Computed values

individual Nb atom on the (100) surface of Ir by transition-state theory on RPBE with r²SCAN+rVV10's prefactor (remark: the same calculation in r2SCAN+rVV10 missed its lab check on barriers) → k_hop per path along the easiest direction (T = 25 °C) 2.3e-08 s⁻¹, k_hop per path along the easiest direction (T = 100 °C) 0.00025 s⁻¹, k_hop per path along the easiest direction (T = 250 °C) 9.9 s⁻¹, k_hop per path along the easiest direction (T = 400 °C) 3500 s⁻¹